{"compound": "Bi2Te", "space_group": "Cmce", "system": "at 6 GPa", "method": "DFT (PBEsol)", "lattice constant a [Å]": 4.460, "lattice constant b [Å]": 13.37, "lattice constant c [Å]": 11.59, "density [g/cm³]": 10.49, "mean distance to the nearest neighbour [Å]": 2.971, "mean distance from the Bi site to its 9 nearest neighbours [Å]": 3.322}
{"compound": "cobalt aluminide", "space_group": "P2_13", "method": "PET-MAD-S 1.6 (machine-learned potential)", "remark": "without LO-TO splitting", "top optical phonon [cm⁻¹]": 422}
{"compound": "calcite-type zinc carbonate", "system": "+1.6% biaxial strain in the (0001) plane", "method": "MACE-MPA-0 (machine-learned potential)", "energy relative to the unstrained cell [meV/atom]": 3.910, "mean in-plane stress, positive in tension [GPa]": 3.912}
{"compound": "zinc oxide", "system": "nanosheet", "method": "DFT (PBEsol)", "ionization potential [eV]": 4.43}